Calculated properties

Calculations on ErSeI (Pmmn) with r²SCAN+rVV10 yield a formation enthalpy of -1.94 eV/atom.